DFT results

- Li4PbP2 [R-3m]: DFT-r2SCAN volume per atom 19.1 Å³/atom
- SbScO3 [No. 160]: DFT-PBEsol m_h* (harmonic average over directions) 1.667 m0